First-principles data

At the PET-OMAD-S (machine-learned potential) level, Mg2ZnO3 [Pmmm] shows a volume of 9.5 A^3/atom. At the DFT-r2SCAN level, Br6 In1 K2 Tl3 [C2, monoclinic] shows a volume of 36.8 A^3/atom. At the PBEsol+D3(BJ) level, Ag1 Br8 Cu1 Ga2 [C2, monoclinic] shows a volume of 27.6 A^3/atom. According to PET-OMat-S (machine-learned potential), Mg2 Se1 Te1 [R-3m, rhombohedral] (uniaxial strain ε = +1% along [1-100]) has a volume of 23.9 A^3/atom. At the DFT-r2SCAN level, CdMg2SeTe2 [C222] shows a volume of 28.3 A^3/atom. At the PET-OMAD-S (machine-learned potential) level, Al1 C1 Nb1 Ti1 [P-6m2, hexagonal] shows a volume of 13.9 A^3/atom. At the DFT-PBEsol level, Au2 Ba1 Ga2 [I4/mmm, tetragonal] (uniaxial strain ε = +0.75% along [001]) shows a volume of 22.5 A^3/atom. According to DFT-r2SCAN, calcium peroxide (CaO2) [Cmcm, orthorhombic] (biaxially strained by +1.5% in the (001) plane) has a volume of 14.4 A^3/atom. According to DFT-HSE06, Ni1 Pt1 Sb2 [P-3m1, trigonal] has a volume of 18.7 A^3/atom. At the DFT (LDA) level, Ag1 Mg1 Zn1 [Imma, orthorhombic] shows a volume of 16.5 A^3/atom. According to rVV10, niobium tetrafluoride (NbF4) [I4/mmm, tetragonal] has a volume of 13.4 A^3/atom. At the HSE12 level, V1 W2 Zr1 [P4/mmm, tetragonal] shows a volume of 16.5 A^3/atom.